First-principles data

- VMn4Co10Si5 (space group No. 166): DFT-r2SCAN mean Bader effective charge QB of V 1.10 e, mean Bader effective charge QB of Mn 0.63 e, mean Bader effective charge QB of Co -0.40 e, mean Bader effective charge QB of Si 0.08 e
- BaSrCuO3 (space group No. 12): r²SCAN+U mean Bader effective charge QB of Ba 1.50 e, mean Bader effective charge QB of Sr 1.57 e, mean Bader effective charge QB of Cu 0.94 e, mean Bader effective charge QB of O -1.33 e
- A15 V3Si (space group No. 223): DFT-r2SCAN mean Bader effective charge QB of V 0.50 e, mean Bader effective charge QB of Si -1.49 e
- ScSbSe (space group No. 129): DFT-r2SCAN mean Bader effective charge QB of Sc 1.65 e, mean Bader effective charge QB of Sb -0.22 e, mean Bader effective charge QB of Se -1.43 e
- Y5MgPd6 (space group No. 71): DFT-r2SCAN mean Bader effective charge QB of Y 1.66 e, mean Bader effective charge QB of Mg 1.50 e, mean Bader effective charge QB of Pd -1.63 e
- C26H28O4 (space group No. 2): r²SCAN+rVV10 mean Bader effective charge QB of C 0.12 e, mean Bader effective charge QB of H 0.05 e, mean Bader effective charge QB of O -1.10 e
- Hg2Zn2OF6 (space group No. 227): DFT-r2SCAN mean Bader effective charge QB of Hg 1.22 e, mean Bader effective charge QB of Zn 1.52 e, mean Bader effective charge QB of O -0.93 e, mean Bader effective charge QB of F -0.76 e
- Fe4Ni15Pt (space group P4/mmm): DFT-r2SCAN mean Bader effective charge QB of Fe 0.52 e, mean Bader effective charge QB of Ni -0.09 e, mean Bader effective charge QB of Pt -0.68 e
- Zr4Zn2In5 (space group No. 10): DFT-r2SCAN mean Bader effective charge QB of Zr 1.11 e, mean Bader effective charge QB of Zn -0.77 e, mean Bader effective charge QB of In -0.58 e
- BaLaAgS3 (space group Pnma): r²SCAN+rVV10 mean Bader effective charge QB of Ag 0.22 e, mean Bader effective charge QB of Ba 1.50 e, mean Bader effective charge QB of La 1.89 e, mean Bader effective charge QB of S -1.20 e
- Ca4AgAu3 (space group I4/mmm): DFT-r2SCAN mean Bader effective charge QB of Ca 1.37 e, mean Bader effective charge QB of Ag -1.05 e, mean Bader effective charge QB of Au -1.48 e
- SrMgNi2In4 (space group No. 38): DFT-r2SCAN mean Bader effective charge QB of Sr 1.28 e, mean Bader effective charge QB of Mg 1.49 e, mean Bader effective charge QB of Ni -0.87 e, mean Bader effective charge QB of In -0.26 e
- ScGaSi (space group No. 63): DFT-r2SCAN mean Bader effective charge QB of Sc 1.45 e, mean Bader effective charge QB of Ga -0.36 e, mean Bader effective charge QB of Si -1.09 e
- C12H13B2N (space group P-1): r²SCAN+rVV10 mean Bader effective charge QB of C 0.01 e, mean Bader effective charge QB of H -0.19 e, mean Bader effective charge QB of B 1.87 e, mean Bader effective charge QB of N -1.33 e
- Tl3OsBr2Cl6 (space group No. 12): r²SCAN+rVV10 mean Bader effective charge QB of Tl 0.76 e, mean Bader effective charge QB of Os 1.65 e, mean Bader effective charge QB of Br -0.63 e, mean Bader effective charge QB of Cl -0.44 e
- Zn2(TeO3)Br2 (space group No. 56): r²SCAN+rVV10 mean Bader effective charge QB of Zn 1.27 e, mean Bader effective charge QB of Te 2.32 e, mean Bader effective charge QB of Br -0.58 e, mean Bader effective charge QB of O -1.23 e